Computed values

r2SCAN predicts that Ca2Pt4AgGe3 [P-4m2, #115] has a colour CIELAB (L*) of 80, a colour CIELAB (a*) of -1, a colour CIELAB (b*) of 15 and a colour CIELAB (C*) of 15. r2SCAN predicts that Y2GaSn2 [C2/m] has a colour CIELAB (L*) of 76, a colour CIELAB (a*) of 0.00, a colour CIELAB (b*) of -1 and a colour CIELAB (C*) of 1. r2SCAN gives orthorhombic manganese monophosphide a colour CIELAB (L*) of 75, a colour CIELAB (a*) of 0.00, a colour CIELAB (b*) of 4 and a colour CIELAB (C*) of 4. r2SCAN gives Ca2Pd4As3 [I-4m2, #119] a colour CIELAB (L*) of 73, a colour CIELAB (a*) of 5, a colour CIELAB (b*) of 3 and a colour CIELAB (C*) of 6. r2SCAN predicts that RhAu2Zn4 [I4/mmm, #139] has a colour CIELAB (L*) of 87, a colour CIELAB (a*) of 5, a colour CIELAB (b*) of 12 and a colour CIELAB (C*) of 13. r2SCAN predicts that ScPt9In2 [P4/mmm, #123] has a colour CIELAB (L*) of 84, a colour CIELAB (a*) of -1, a colour CIELAB (b*) of -2 and a colour CIELAB (C*) of 2. r2SCAN predicts that Ti7GaN2 [Fm-3m, #225] has a colour CIELAB (L*) of 77, a colour CIELAB (a*) of -3, a colour CIELAB (b*) of 1 and a colour CIELAB (C*) of 3. r2SCAN predicts that Sr4Au2N [I4/mmm, #139] has a colour CIELAB (L*) of 65, a colour CIELAB (a*) of 0.00, a colour CIELAB (b*) of 2 and a colour CIELAB (C*) of 2.